Calculated properties

DyNiSb2 [P4/nmm], (100) surface, 4.3 Å film by PBEsol+SOC → γ_surf 0.93 J/m²
In4Al2P3As3 [P3m1], neutral In_P (site 1 of 3), calculated in a cell of 48 atoms by PBEsol → calculated gap between the highest occupied and lowest unoccupied levels 0.000 eV
IrB3(11-20) surface [P-6m2], 5.8 Å slab by PBEsol → calculated electronic band gap 0.00 eV
Ni4AgPdSn8 [C2/m] by MACE-MPA-0 (machine-learned potential) → VRH shear modulus G 34.52 GPa, VRH Young's modulus 90.70 GPa, highest Γ-point phonon frequency of the simulation cell 194.6 cm^-1, Ni2AgSn4–Ni2PdSn4 mixing energy (R-3m endmembers as reference) 3.441 meV atom⁻¹, isotropic Poisson ratio (VRH) 0.314, longitudinal acoustic velocity (polycrystalline average) 3.938 km/s
CaZnO2 [Pnma] by r2SCAN → electron effective mass m* 0.36 m0
TaMnPt2 [I4/mmm] by LDA → average DOS within approximately ±0.2 eV of the Fermi level 0.625 states/eV per atom, average electron speed at the Fermi level 4.280 10⁵ m/s, electron spin polarization in an energy window around E_F -7.80 %, maximum local spin moment 2.484 μ_B
InGaNAs [Pmc21], Si_N, site fraction 1/8 by r2SCAN → substitution energy E_sub 1.96 eV
Pt2Si [I4/mmm], Pb substituting for Si, 1 in 8 by PET-OMat-S (machine-learned potential) → substitution energy E_sub 3.02 eV
La2InGe [Amm2], (110) surface, 9.4 Å film by HSE06 → average DOS within approximately ±0.2 eV of the Fermi level 0.615 states/eV per atom
BaAl2S4 [Cccm] by r2SCAN → m_h* (harmonic average over directions) 0.896 m0, VRH shear modulus G 20.84 GPa, VRH Young's modulus 52.44 GPa, isotropic Poisson ratio (VRH) 0.258, longitudinal acoustic velocity (polycrystalline average) 4.659 km/s, polycrystalline shear wave velocity 2.661 km/s
MnFeGe [Pnma], (100) surface, 12.8 Å film by HISS (remark: doubtful: it includes the strain energy of another functional's geometry) → γ_surf 1.43 J/m²
Mg2ScPd2 [P-3m1], Ag_Mg, site fraction 1/12 by HSE06 → average DOS within approximately ±0.4 eV of the Fermi level 0.430 states/eV per atom
Ag4Al3 [I4mm], Pb_Al (site 1 of 3), site fraction 1/15 by HSEsol → average DOS within approximately ±0.4 eV of the Fermi level 0.289 states/eV per atom
CdGa5Al5O16 [Cm], Zn_Ga (site 3 of 4), site fraction 1/5 by HSE06 (remark: doubtful: it includes the strain energy of another functional's geometry) → substitution energy E_sub 3.53 eV
Lu4Ru7Ge6 [Im-3m], neutral V_Lu, calculated in a cell of 34 atoms by r²SCAN+SOC → average DOS within approximately ±0.4 eV of the Fermi level 0.750 states/eV per atom
Ba2Ag4SbAs3 [P-4m2], neutral Ba vacancy, 30-atom cell, from the pure elements by HSE06 (remark: doubtful: it includes the strain energy of another functional's geometry) → E_form 4.51 eV
CaCo2Si2N [I4/mmm], O_N, site fraction 1/5 by r2SCAN → lattice parameter a 3.728 Å, lattice constant c 11.70 Å, ⟨d_NN⟩ (dopant site, 2-fold coordination) 1.758 Å, relative change in mean atomic volume 0.343 %
Pd2AuSi4 [R-3m] by r2SCAN → lattice parameter a 3.886 Å, lattice constant c 26.27 Å
Pt4Cu3 [I4/mmm], Ir_Pt (site 1 of 2), site fraction 1/20 by TM → average DOS within approximately ±0.4 eV of the Fermi level 0.946 states/eV per atom
CsMnInCl6(11-20) surface [P312], 6.5 Å slab by PBEsol+DMFT → calculated electronic band gap 3.18 eV
CaHf2Ir2 [I4/mmm], Zr_Hf, site fraction 1/10 by PBEsol → substitution energy E_sub 0.14 eV
CaZn [Pm-3m], (110) surface, 5.1 Å film by HSE06 (remark: doubtful: it includes the strain energy of another functional's geometry) → γ_surf 0.64 J/m²
Nb5Sn [C2/m], Al_Sn, site fraction 1/4 by PBEsol → substitution energy E_sub 0.07 eV
WPd8(110) surface [I4/mmm], 11.6 Å slab by SG4 → work function Φ 4.71 eV